DFT results

r²SCAN+rVV10 predicts that a Cl atom (bonded to 3 F, and to N of the surface) of intact adsorbed ClF3 on amorphous Si3N4 bearing 4.3 NH2 groups and 4.3 NH groups per square nanometer (θ = 0.86 nm⁻²) (remark: one small patch, and a learned potential made the glass; the surface is metastable, as it has a lower form; at best metastable, as a reacted form is lower) has a Cl-F bond length (min) of 1.79 Å, a longest Cl–F bond of 1.81 Å, a d(Cl–N_surf) of 2.09 Å and a height above the topmost non-hydrogen atom of the adsorbate-free surface of 0.1 Å.